Calculated properties

- Ag6CdF12 (R-3): r²SCAN ΔE for F2 release 3.33 eV per molecule, weight fraction released as F2 in the first step 3.8 %
- LiAgF3 (Cmmm): r²SCAN ΔE for F2 release 3.31 eV per molecule, weight fraction released as F2 in the first step 7.4 %